With PBEsol, harmonic, we obtain for intermetallic LaAu2Al2 (space group I4/mmm) (element: Au) a root-mean-square displacement of Au along one axis at 298 K by PBEsol of 0.092 Å. Calculations on intermetallic Au2Be (space group I4/mmm) (element: Au) with PBEsol, harmonic yield a root-mean-square displacement of Au along one axis at 298 K by PBEsol of 0.090 Å. Calculations on intermetallic HfAu3 (space group Pmmn) (element: Au) with PBEsol, harmonic yield a root-mean-square displacement of Au along one axis at 298 K by PBEsol of 0.079 Å.